Simulation summary

## InV3O9 (space group C2/c, monoclinic)
r²SCAN results
shear modulus: 21 GPa
Young's modulus: 52 GPa

## Li7Zr4N7 (space group P3m1, trigonal)
r²SCAN results
shear modulus: 89 GPa
Young's modulus: 218 GPa